Simulation summary

Compound	Symmetry	System	Functional	Mean relative phonon linewidth at 300 K (BTE, machine-learning potential) [%]	Ratio of coherences' conductivity κ_C to total lattice thermal conductivity at 300 K (Boltzmann equation, machine-learned force field) [%]	Fraction of the scattering of heat-carrying phonons arising from four-phonon (4ph) processes at 300 K in a Boltzmann transport calculation with a machine learning interatomic potential (MLIP) [%]	Λ_50 at 300 K (phonon BTE, MLIP) [nm]
Sn2Te3	R-3m	temperature: 300	Boltzmann equation in PET-OMAD, on a structure that the potential relaxed and DFT didn't	2.46	6.51	12.5	11.0
K2Cu3Ge5O14	P-1	temperature: 300	Boltzmann equation in PET-OMat, on a structure that the potential relaxed and DFT didn't	3.96	30.04	15.5	5.0